1. Mn-doped m-ZrO2 (P21/c), 3.12 cat% Mn, with 1.56% compensating O vacancies, zero stress, one Zr31MnO63 special quasirandom structure (SQS): r2SCAN (remark: not checked against measurements) relative energy with respect to the ferroelectric Pca2_1 phase -46.2 meV per formula unit
2. added nitrogen atom in amorphous MoN, in one cell, at the most stable site, with nearby atoms Mo 1.99, Mo 2.12, Mo 2.18, Mo 2.21, Mo 2.26 Å away: r2SCAN (remark: a learned potential made the glass) vibration frequency of the softest of the three nitrogen modes in a static host 436 cm⁻¹, intermediate of the three vibrational eigenfrequencies of the N atom in a static host 519 cm⁻¹, wavenumber of the highest of three localised nitrogen modes in a rigid host 601 cm⁻¹
3. polar orthorhombic (Pca21) Hf0.5Zr0.5O2 with Al on 12.5% of the cation sites, Ce on 6.25% of the cation sites and compensating vacancies on 3.12% of the O sites, stress-free, one quasi-random Hf13Zr13Al4Ce2O62 cell, single domain, axis 1 the long one and 3 along the polarization as counted from fluorite: PBEsol (remark: not checked against measurements) C11 302 GPa, C22 330 GPa, C33 338 GPa, C23 108 GPa, C13 95 GPa, C12 120 GPa
4. clean (110) surface of NiAl, surface Al atom (bonded to 6 Ni and 2 Al, and to N of the adsorbate; 0.6 Å above the adsorbate-free surface's top heavy atom) beside intact adsorbed HfCp(NMe2)3, coverage 1.08 × 10¹⁴ cm⁻²: PBEsol ΔSCF on r2SCAN+rVV10 geometries (remark: its lab check passed, but had no case like this; its calibration, in a metal, may not carry over) Al 2p3/2 XPS peak position on a Fermi-referenced binding-energy scale calibrated with one measured line 72.77 eV
5. single Pd adatom on the Pd(111) surface: PBEsol (remark: the same calculation in r2SCAN+rVV10 missed its lab check on barriers) surface migration energy by the hopping mechanism, easiest direction 0.139 eV
6. beta-silicon nitride, B substitutional on Si neighboring a C substitutional on N, charge 0, on the N site with 3 Si at 1.73 Å, atom: Si with 3 N at 1.72 to 1.74 Å and 1 C at 1.89 Å, 1.9 Å from the defect: PBEsol ΔSCF on r2SCAN geometries (remark: such values missed their lab check; the frozen core may make Si's shifts 10 to 20% too large) Si 2p core-level binding energy shift from the defect-free crystal -0.31 eV
7. the gas-phase reaction [Ba(OMe)2]2 → 2 Ba(OMe)2: a collision-limit estimate on r2SCAN-D4//PBE0-D3(BJ) (remark: not checked against measurements) common logarithm of an upper bound on the high-pressure-limit rate constant in s⁻¹ at 200 °C -1.2, common logarithm of an upper bound on the high-pressure-limit rate constant in s⁻¹ at 300 °C 2.6, common logarithm of an upper bound on the high-pressure-limit rate constant in s⁻¹ at 400 °C 5.2
8. H loss from cyclo[CH(SiH)CHCHCHCH]* to the surface, giving cyclo[CH(Si)CHCHCHCH]* + H*, on Co/Si-terminated CoSi(100): harmonic transition-state theory on r2SCAN+rVV10//rev-vdW-DF2 (remark: the same calculation in rev-vdW-DF2 missed its lab check on barriers; the slab's lower magnetic state isn't used) log10 k_fwd (s⁻¹) at 200 °C 9.4, log10 k_fwd (s⁻¹) at 300 °C 10.1, log10 k_fwd (s⁻¹) at 400 °C 10.6
9. interstitial O in amorphous In-Ga-Zn-O with an In:Ga:Zn atomic ratio of 5:1:3, charge 0, as a peroxide ion, with O bonded to Ga at 1.87 Å, In at 2.20 Å, and O bonded to Zn at 1.98 Å, Zn at 2.07 Å: r2SCAN (remark: a learned potential made the glass) oxygen–oxygen bond length 1.469 Å, highest harmonic wavenumber of the defect with the host atoms frozen 917 cm⁻¹, average Bader charge of those O atoms -0.72 e
10. Ru (ruthenium) [P63/mmc], step along the [1-210] direction, of the type produced by an offcut toward (10-10), on the (10-11)-oriented surface, average over 8-fold coordinated Ru atoms (cutoff 3.15 Å) on the unreconstructed (30-32) vicinal surface, monolayer-high steps, 13.4 Å wide terraces with closely spaced top two planes, PBEsol minimum-energy edge termination with 8-fold coordinated Ru as its least coordinated atom: PBEsol z − z_bulk (z along the outward normal of the vicinal surface) -0.12 Å, mean signed deviation of bond lengths from their bulk values -1.6 %, ε_d − E_F (occupied states only) -2.64 eV
11. bare, unpassivated (001) surface of the monoclinic polymorph of HfO2, surface O atom (bonded to 4 Hf; 2.8 Å below the adsorbate-free surface's top heavy atom) beside reacted H2O (split into OH (on Hf) and H (on O)), coverage 0.95 × 10¹⁴ cm⁻²: r2SCAN on r2SCAN+rVV10 geometries (remark: the surface is metastable, as it has a lower form; other products may be lower) initial-state Bader charge of O (no core hole) -1.35 e, final-state Bader charge of O, including the core-hole charge -0.82 e
12. Br/Ge(100), coverage 7.8 Br nm⁻², adsorbed on the clean p(2×2) buckled-dimer reconstruction, removal of one surface atom as GeBr2(g), surface unit cell of 1.28 nm²: RPBE//r2SCAN+rVV10 (remark: not checked against measurements; a rebuilt layer, which a real surface needn't reach; an upper bound) E_rem, lowest value among the sites found, any ligands sourced from the surface -0.65 eV
13. the aqueous equilibrium CH3N5 ⇌ CH2N5⁻ + H⁺, ligand, in any protonation state: 5-aminotetrazolate: ωB97M-V/SMD//B3LYP-D4 with 12 explicit outer waters plus a DLPNO-CCSD(T) correction found without them (remark: the method's mean absolute error on like measurements is 1.0 log units) acidity constant pK_a at 25 °C 5.8
14. amorphous mixed oxide of indium, gallium and zinc in the atomic proportions 4:2:3, Zn atom (bonded to 5 O at 1.95 to 2.19 Å), pristine, quenched model 1: HSE06 on r2SCAN geometries (remark: such values missed their lab check; a learned potential made the glass) ⁶⁷Zn NQCC (C_Q) -13.2 MHz
15. amorphous ternary oxide containing indium and zinc in a mole ratio of 1 to 5, In atom (bonded to 5 O; 3.48 Å from the defect) at an O vacancy holding one H (charge +1; as H on metal; the missing O was bonded to 4 Zn; nearest metals Zn at 1.8 Å, Zn at 1.8 Å, Zn at 2.4 Å, Zn at 2.9 Å and Zn at 3.1 Å): HSE06 on r2SCAN geometries (remark: such values missed their lab check, which had only other elements; a learned potential made the glass) ¹¹⁵In NQCC (C_Q) -242 MHz
16. gas-phase dissociative ionization e⁻ + P(tBu)Cl2 → P(tBu)Cl + Cl⁺ + 2 e⁻: PBE0-D3(BJ)//ωB97X-D3(BJ) (remark: not checked against measurements) thermodynamic threshold energy at 0 K 16.43 eV